Simulation summary

Within r2SCAN, triclinic V2SrP4O14 (P-1, #2) (remark: doubtful: the run may have ended in a false, metastable or unconverged electronic or spin state) is found to have a theoretical widest gap near the Fermi level of 1.996 eV and a theoretical gap between filled and empty levels of 0.000 eV.
Within r2SCAN, triclinic BGe5N8 (P1, #1) (small pair separation) (remark: doubtful: the moment doesn't fit the electron count, so bands are partly filled on this k-mesh) is found to have a theoretical widest gap near the Fermi level of 2.443 eV and a theoretical gap between filled and empty levels of 0.000 eV.